DFT results

formula & symmetry & functional & remark & energy relative to the composition-weighted average of Sr$_3$P$_2$ and Sr$_3$As$_2$ in their P$\bar{3}$m1 forms [meV per atom] \\
\hline
monoclinic ordered Sr$_3$As$_{1.5}$P$_{0.5}$ & Cm, No. 8 & N12 & doubtful: it includes the strain energy of another functional's geometry & 3.147 \\
Sr3AsP & P3m1 & PET-OMAD-S (machine-learned potential) & - & 2.702 \\